Simulation summary

Q: What does MPB, on r2SCAN with the gap of HSE06 give for Ba₃Lu₂O₅Te (space group P4/mmm)?
A: The minimum wavelength for anomalous GVD in a waveguide is 719 nm.

Q: What does HSE06 give for HgO₂Zn (space group R-3m)?
A: The calculated smallest valence-to-conduction band separation at the same k-point is 2.48 eV, the calculated Eg (with SOC) is 2.43 eV, the density is 9.06 g/cm3 and the energy above the convex hull of competing phases is 90 meV/atom.

Task: estimate the DD-r2SCANH with spin-orbit coupling result for Mg2GeO4 (space group Fd-3m).
Answer: calculated energy band gap 7.05 eV
Measurements on Mg2GeO4 (spinel, Fd-3m) find an optical gap of 5.1 eV (film, spectroscopic ellipsometry).

Q: What does r2SCAN give for the (211) surface of Heusler Co₂FeGe?
A: The work function φ is 4.28 eV.

Task: estimate the r2SCAN result for NaCl-type AsSn.
Answer: density 6.77 g/cm3, energy above the convex hull of competing phases 29 meV/atom, crystal binding energy relative to isolated atoms 3.11 eV atom⁻¹ and DOS at the Fermi level 0.31 per eV per atom

Task: estimate the r2SCANh result for B₂BaO₆Pb (space group R-3).
Answer: magnetic moment 0.00 μB/atom

Task: estimate the LDA result for nevskite (BiSe).
Answer: G 24 GPa and Young's modulus E 62 GPa

Task: estimate the DD-r2SCANH with spin-orbit coupling result for Al₄GaSb₅ (space group Imm2).
Answer: DD-r2SCANH minimum direct gap minus fundamental gap 0.28 eV

Task: estimate the HSE06 result for Hf₄N₆Sr (space group Cmcm).
Answer: calculated energy band gap 1.35 eV

Q: What does B3LYP give for cubic perovskite KNbO₃?
A: The magnetic moment is 0.00 μB/atom.

Task: estimate the first-order quasi-harmonic phonons in HSE06 (with r2SCAN's k-mesh correction) result for AlInO₆Zn₃ (space group R3m).
Answer: fraction of the positive contribution to thermal expansion canceled by modes with negative Grüneisen parameters at room temperature (HSE06) 7 %

Q: What does r2SCAN give for GeLi₂S₃ (space group Cmc2₁)?
A: The density is 2.47 g/cm3, the energy above the convex hull of competing phases is -20 meV/atom and the crystal binding energy relative to isolated atoms is 3.68 eV atom⁻¹.